{"formula": "BiLa3O7", "sg": "Cmcm", "xc": "DFT (r2SCAN)", "maximum directional lattice thermal conductivity at 300 K from the Boltzmann transport equation with r2SCAN [W/mK]": 4.10}
{"formula": "chalcopyrite MgSiAs2", "sg": "I-42d", "xc": "DFT (r2SCAN)", "maximum directional lattice thermal conductivity at 300 K from the Boltzmann transport equation with r2SCAN [W/mK]": 21.37}
{"formula": "SnGa4Sb2Se", "sg": "I-42m", "xc": "r2SCAN+rVV10", "maximum directional lattice thermal conductivity at 300 K from the Boltzmann transport equation with r2SCAN [W/mK]": 11.67}
{"formula": "GaCdSbTe", "sg": "Pca21", "case": "temperature: 300", "xc": "r2SCAN+rVV10", "maximum directional lattice thermal conductivity at 300 K from the Boltzmann transport equation with r2SCAN [W/mK]": 4.60, "κL (avg., isotopically pure, 300 K, r2SCAN-BTE) [W/mK]": 4.24, "relative weight of four-phonon processes in the scattering of heat-conducting phonons at 300 K (r2SCAN Boltzmann transport) [%]": 17.0, "MFP below which phonons contribute 50% of κ_lat at 300 K (r²SCAN, BTE) [nm]": 148.0, "r2SCAN phonon thermal conductivity in the a direction at 300 K from Boltzmann transport theory [W/mK]": 3.99, "BTE-calculated b-direction phonon thermal conductivity κph at 300 K in r2SCAN [W/mK]": 3.99}